DFT results

- ordered Ge₀.₁₂₅Si₀.₈₇₅ (space group Amm2, #38), lattice parameters set to SnSi₇ values: PBEsol (remark: without LO-TO splitting) highest-frequency Γ mode without LO–TO splitting 469 cm^-1
- PtTaS₂Se₂ (space group P-3m1, #164), (0001) in-plane biaxial strain of -1%: PBE+D3(BJ) N(E) within ~0.2 eV of E_F 0.334 states/eV per atom, elastic strain energy 2.464 meV atom⁻¹, avg. in-plane stress (+ = tension) -1.972 GPa
- ordered CuS₀.₅Se₀.₅ (space group P3m1, #156), P = 20 GPa: PET-OMat-S (machine-learned potential) volume 15.5 Å^3/atom
- GaIn₆PAs₆ (space group Imm2, #44): SevenNet-0+D3(BJ) (machine-learned potential) shear modulus (VRH average) 19.63 GPa, isotropic Young's modulus in the Voigt–Reuss–Hill (VRH) scheme 52.44 GPa
- CdZn₂CaO₄ (space group Pm, #6): SevenNet-0 (machine-learned potential) min. optical phonon freq. at Γ (imag. as negative) 64.03 cm^-1
- VTaS₅ (space group I4mm, #107), P = 4.5 GPa: r²SCAN N(E) within ~0.2 eV of E_F 0.483 states/eV per atom
- InAlMgO4 (space group R3m): PBEsol Debye temperature from elastic constants 553.5 K
- NbAlAs₂Br₂, 2D form, ε_biax = -1.6% in plane: LDA (remark: doubtful) ionization potential 5.40 eV
- CoNi4Si10 (space group Immm), +2.4% biaxial strain in the (001) plane: PBEsol N(E) within ~0.4 eV of E_F 0.245 states/eV per atom, avg. in-plane stress (+ = tension) 6.232 GPa
- Li₁₆Sb₂N₈O (space group R-3, #148), P = 3 GPa: PBE theoretical smallest valence-to-conduction band gap at the same k-point 2.552 eV
- Zr₂Al₂O₇ (space group C2/m, #12), P = 4 GPa: LDA directionally averaged hole effective mass (harmonic mean) 1.591 m_e
- AlGaS₃ (space group Cc, #9), (001) in-plane biaxial strain of -0.75%: r²SCAN lattice parameter a 11.18 angstrom, unit cell dimension b 6.417 angstrom, lattice parameter c 7.034 angstrom, mass density 2.965 g/cm³, ⟨d_NN⟩ 2.227 angstrom, smallest first-neighbour distance of aluminum 2.180 angstrom
- Ta₃KO₈ (space group Pmmn, #59): PBE (remark: doubtful: it includes the strain energy of another functional's geometry) heat of formation -2.87 eV/atom
- TiSi (space group Cmmm, #65), input structure: Amm2 (No. 38): PBEsol N(E) within ~0.2 eV of E_F 0.540 states/eV per atom, energy relative to the Cmmm phase -1.01 meV atom⁻¹
- CuAlTe2, sheet: HSEsol CBM depth below vacuum 3.12 eV
- ZnNi₄Zr (space group F-43m, #216), (110) in-plane biaxial strain of -0.8%: vdW-DF-cx volume 12.4 Å^3/atom